| formula | system | theory | remark | ⁷¹Ga quadrupole coupling C_Q (eQV_zz/h) [MHz] |
|---|---|---|---|---|
| low-density amorphous InGaZnO4 (4.75 g/cm³) | Ga atom (bonded to 4 O; 3.95 Å from the defect) at interstitial H (charge -1; as a hydroxyl; nearest metals Ga at 2.4 Å, Zn at 2.5 Å, In at 2.5 Å, Zn at 3.0 Å and In at 3.0 Å) | HSE06 on r2SCAN geometries | such values missed their lab check; a learned potential made the glass; it may ionize in a larger cell; metals trap two of the electrons, and in HSE06 such forms are almost never as stable as charge +1 | 29.2 |